{"formula": "wurtzite-phase ZnO (0001) layer between two grounded Hf (0001) contacts", "case": "8 cation planes thick, hcp Hf strained to fit the film, single domain, at the interface that the polarization points away from", "xc": "r2SCAN+rVV10", "remark": "not checked against measurements; an interface reacted", "2D density of O(film)···Hf(electrode) close contacts [per nm²]": 33.3, "length of the shortest contact between oxygen in the film and hafnium in the electrode [Å]": 2.04, "avg. contact length, film O to electrode Hf [Å]": 2.05}